Computed values

DFT (r2SCAN) predicts that Ga6PSb2As3 (P1) has a ΔE_mix vs. C2 Ga6PAs5 and C2 Ga6PSb5 of 17.01 meV atom⁻¹.